{"compound": "monoclinic ordered Ge0.5Si0.5O2", "space_group": "C2", "system": "under 12 GPa pressure", "method": "RPBE", "calculated minimum direct band gap [eV]": 4.397}